* N substituting for O near the a-HfO2/a-In3GaZn2O8 interface, distance to interface 1 = 6.4 Å, in a-In3GaZn2O8, nearest neighbors 1 × Ga, 2 × In, 1 × Zn: DFT (r2SCAN) (remark: one site in one model; a metastable level in HSE06; the glass itself may hold the carrier; the same calculation in HSE06 missed its lab check) Fermi level above the amorphous In3GaZn2O8 VBM at which charge states 0 and -1 have equal formation energy 0.92 eV